First-principles data

| Compound | Symmetry | System | Theory | Remark | Result |
|---|---|---|---|---|---|
| amorphous Al2O3 with 7.2 OH per 100 Å² of surface | - | reaction O-H* + Mo(MeCp)(CO)2(NO) → O-Mo(CO)2(NO)* + MeCpH (Mo(MeCp)(CO)2(NO) = dicarbonyl(methylcyclopentadienyl)(nitrosyl)molybdenum) at a full inhibitor layer of aniline (bound by aniline + OH* → C6H6N* + H2O; 4.5 per nm²), less one molecule per cell,, 1.11 nm² cell | optB88-vdW//r2SCAN+rVV10 | not checked against measurements; from a constrained structure, not a true saddle; one patch of a glass that a learned potential made; the slab has a lower form | apparent barrier (transition state vs. separated reactants) 4.15 eV; activation barrier from the adsorbed state 4.98 eV; ETS(inhibited) − ETS(uninhibited), each at its best site 4.16 eV |
| w-ZnO | - | stress-free, uniform polarization reversal through the layered hexagonal structure | PBEsol | - | Ps along c (ΔP/2) 85.6 μC/cm2 |
| Mo5Si3 | I4/mcm | substitutional Cl (Cl_Mo) in the off-centre configuration, the 16k Mo site | r2SCAN + defect scattering theory | not checked against measurements | isotropic average of the dilute-limit defect resistivity per at.% 48.8 μΩ cm per at.%; a-axis residual resistivity per atomic percent in the dilute limit 46.1 μΩ cm per at.%; dilute-limit defect resistivity per at.% for current along c 54.2 μΩ cm per at.% |
| clean (001) surface of silicon with 2×1 periodicity | - | reaction SiH4(g) → SiH3* + H* (dissociative adsorption; SiH3 goes to the Ge atom and H to the Si atom) at the two atoms of one dimer (bare Si and bare Ge), 2.36 nm² cell | transition-state theory on r2SCAN+rVV10 | this method missed its lab check on barriers | log₁₀ of the first-order rate constant for reaction from the adsorbed state, in s⁻¹, at 800 °C 10.8; log₁₀ of the first-order rate constant for reaction from the adsorbed state, in s⁻¹, at 1000 °C 11.1 |
| amorphous indium-zinc oxide (1:2 In:Zn) | - | Zn atom (bonded to 4 O; to 5 O without the defect; 2.10 Å from the defect) at an O vacancy (charge 0; the missing O was bonded to 2 In and 2 Zn; nearest metals In at 2.0 Å, Zn at 2.0 Å, Zn at 2.1 Å, In at 2.4 Å and Zn at 3.4 Å) | LAK on r2SCAN geometries | such values missed their lab check; a learned potential made the glass; it may ionize in a larger cell | ⁶⁷Zn quadrupole coupling constant (C_Q) 28.7 MHz |
| BaRhIn2 | Cmcm | r2SCAN structure, axes a < c < b | HSE06 + Boltzmann transport with a constant mean free path | not checked against measurements | transverse Lorentz-force magnetoresistance Δρ/ρ (mean over three axes, B × MFP = 100 T nm) 2.6 %; transverse Lorentz-force magnetoresistance Δρ/ρ (mean over three axes, B × MFP = 1000 T nm) 56 %; longitudinal orbital MR ratio [ρ(B) − ρ(0)]/ρ(0) at Bℓ = 100 T nm, three-axis mean 1.0 %; longitudinal orbital MR ratio [ρ(B) − ρ(0)]/ρ(0) at Bℓ = 1000 T nm, three-axis mean 15 % |
| HF-induced splitting of Si(OH)3-OSi(OH)F2 (SiO2 model cluster) at its Si–O bond under aqueous conditions | - | 3 further explicit waters, etchant at 1 mol/L, associative path | LC-ωPBE-D3(BJ)/SMD//B3LYP-D4 | this method missed its lab check | free energy of activation ΔG_act (25 °C, max. rise from reactants or any prior minimum) 39.7 kJ/mol; log10 of the Eyring rate constant per bond (s⁻¹) at 25 °C and 1 M etchant 5.8 |
| pristine copper (111) substrate | - | Si atom (in C2H6Si; bonded to 2 C, and to 3 Cu of the surface) of the adsorbed product of the step SiMe3* → SiMe2* + Me* (earlier: SiMe3(NMe2) dissociates at its bond to NMe2), coverage 1.14 per nm² | RPBE ΔSCF on r2SCAN+rVV10 geometries | not checked against measurements; the product may have lower forms | core-level Si 2p3/2 binding-energy shift (relative to Si bonded to N and 3 C in gaseous SiMe3(NMe2), after adding the adsorbate-free surface's work function) -1.95 eV |
| β-Si3N4 | P63/m | point defect v(Si), charge -3, spin 1/2, about Cs symmetry, nucleus: N with 3 Si at 1.72 to 1.78 Å, 2.83 Å from the atom with the most spin | DD-PBE0 on HSE06 geometries | - | a_iso(¹⁴N) 3.67 MHz; axial part b of the ¹⁴N hyperfine interaction (A∥ = a_iso + 2b) 0.82 MHz; ¹⁴N quadrupole coupling constant e²qQ/h -2.75 MHz; site spin magnetisation (Voronoi-cell integration) 0.013 electrons |
| MoSi2 | I4/mmm | free-standing 0.39 nm thick (001) film, 3 atomic layers, both faces Si-terminated and cut 1.29 Å above the next Mo layer | r²SCAN | the relaxation wasn't fully converged; magnetic here, unlike the bulk, perhaps spuriously; functionals differ widely on its moments | Fermi-level DOS per atom 0.601 states/(eV atom) |
| inward hopping of S at the Rh (111) facet | - | 1.8 S atoms/nm², from its most stable site on the surface to that up to 2.15 Å deep | RPBE + harmonic transition-state theory on rescaled rev-vdW-DF2 geometries and vibrations | not checked against measurements; the saddle leads to a state with a displaced host atom | base-10 logarithm of the rate constant in s⁻¹ at 200 °C -13.6; base-10 logarithm of the rate constant in s⁻¹ at 300 °C -9.0; base-10 logarithm of the rate constant in s⁻¹ at 400 °C -5.8 |
| amorphous InGaZnO4 quenched at 3 K/ps | - | Ga atom (bonded to 5 O at 1.88 to 2.05 Å), defect-free, quenched sample 8 | LAK on r2SCAN geometries | such values missed their lab check; a learned potential made the glass | C_Q (e²qQ/h) of ⁷¹Ga 25.8 MHz |